Task: estimate the BEEF-vdW result for Co9 Mo1 Ta1 W1 in R3m.
Answer: density of states within about 0.4 eV of the Fermi energy 0.989 states/eV per atom

Task: estimate the BEEF-vdW result for Al replacing vanadium (Al$_{\mathrm{V}}$) in 1T-vanadium disulfide (25% Al) (remark: doubtful: it relaxed to a cell whose proportions differ from the given one's by over 8%).
Answer: density of states within about 0.4 eV of the Fermi energy 0.559 states/eV per atom, near-E$_F$ spin polarization 58.17 %, total spin moment m$_s$ of the cell 2.053 Bohr magnetons and highest spin magnetic moment among all atomic sites 0.809 Bohr magnetons

Q: What does DFT-HSE06 give for a neutral vacant S site (VS) (next to 1 Co and 3 Cr) in Co1 Cr4 Cu1 S8 in F$\bar{4}$3m (28-atom cell)?
A: The density of states within about 0.4 eV of the Fermi energy is 0.034 states/eV per atom, the near-E$_F$ spin polarization is 97.83 %, the total spin moment m$_s$ of the cell is 30 Bohr magnetons and the highest spin magnetic moment among all atomic sites is 3.007 Bohr magnetons.

Task: estimate the AM05 result for a neutral Cu antisite on the Si site (CuSi) in Cu1 Ga1 Si2 Sr1 in I$\bar{4}$m2 (25-atom cell).
Answer: density of states within about 0.4 eV of the Fermi energy 0.249 states/eV per atom